DFT results

monoclinic Rb4H2ClBr [#10], at 6 GPa; mBEEF; atomic volume: 26.4 Å³ per atom